Calculations on Ti5W4Al (space group P4/mmm) with r2SCAN+D3(BJ)-ATM yield a calculated bandgap energy of 0.00 eV.
With r2SCAN+rVV10, we obtain for TiNi5 (space group Cmmm, orthorhombic) an average volume per atom of 11.0 Å³ per atom.
With DFT-r2SCAN, we obtain for Pd5Bi (space group Cmme) a cell parameter a of 5.732 Å, a unit-cell parameter b of 7.895 Å, a lattice constant c of 8.686 Å, a ρ_calc of 12.52 g/cm^3 and a mean nearest-neighbour distance of 2.805 Å.
With SevenNet-l3i5 (machine-learned potential), we obtain for WHfSSe2Te (space group P3m1) (remark: doubtful: it includes the strain energy of another functional's geometry) a formation energy of -0.80 eV/atom.
With DFT-PBEsol, we obtain for Sn4C2TeSe (space group P-6m2, hexagonal) a formation energy of 0.56 eV/atom.
Calculations on Li3CrH6 (space group C2/m, monoclinic) with PBEsol+SOC yield a calculated bandgap energy of 1.80 eV.
Calculations on Ir3Fe3Pd (space group Cmcm, orthorhombic) (at 3 gigapascals) with DFT-r2SCAN yield a maximum first-shell Pd–neighbour separation r_max of 2.736 Å and a relative change in volume ΔV/V_0 of -1.447 %.
Calculations on RbErS2 (space group P6_3/mmc, hexagonal) (in the CsErS2 lattice) with DFT-HSE06 yield a calculated bandgap energy of 3.24 eV.
With DFT-PBEsol, we obtain for Mo2Cr3C2 (space group C2/m, monoclinic) (uniaxial strain ∥ [100]: +2.4%, transverse dimensions constant) (remark: doubtful: the average over energy may be far from the value at the Fermi level itself, and can even change the other way) a density of states N(E) averaged over approximately E_F ± 0.2 eV of 0.679 states/eV per atom.
With DFT-r2SCAN, we obtain for La3Fe2O3P2 (space group I4/mmm, tetragonal) ([100], [001] shear strain component = +3%) a mean nearest-neighbour distance of 2.214 Å, a min. P–1NN distance of 1.853 Å and a maximum first-shell P–neighbour separation r_max of 1.853 Å.
Calculations on Co2PdGeSi2 (space group P4/mmm, tetragonal) (at 6 gigapascals) with DFT-PBEsol yield a reflectance R at λ = 589 nm of 51.51 %, a refractive index n (λ = 589 nm) of 2.471, an Im(ñ) at 589 nm of 2.887, a refractive index n (λ = 193 nm) of 2.353 and an Im(ñ) at 193 nm of 2.989.
With DFT-PBEsol, we obtain for VMnIrCo (space group Pmmm) an average volume per atom of 11.9 Å³ per atom.
With SCAN, we obtain for Na2PtS2 (space group Immm, orthorhombic) (+1.6% strain applied along the [010] axis) a calculated bandgap energy of 1.04 eV.
With BLYP, we obtain for Al13C2 (space group R-3m, rhombohedral) a formation energy of -0.11 eV/atom.
Calculations on Al5B2P2As5 (space group R3m) with SCAN yield a hole effective mass (harmonic mean over directions) of 0.322 m_0.
With DFT-HSE06, we obtain for SbO2 (space group I4_1/amd, tetragonal) a density of states N(E) averaged over approximately E_F ± 0.2 eV of 0.151 states/eV per atom.